DFT results

crystal & case & method & remark & electric quadrupole coupling constant C_Q of the O-17 nucleus [MHz] & electric field gradient asymmetry parameter \\
\hline
amorphous InGaZnO4 of low density (4.75 g/cm³) & O atom (bonded to 2 In and 1 Zn; 2.41 Å from the defect) at an O vacancy holding two H (charge +2; as one H on metal and a hydroxyl; the missing O was bonded to 2 In and 1 Ga; nearest metals Ga at 1.7 Å, In at 2.0 Å, In at 2.3 Å, In at 3.6 Å and Zn at 4.6 Å) & r2SCAN & such values missed their lab check; a learned potential made the glass & 6.87 & 0.19 \\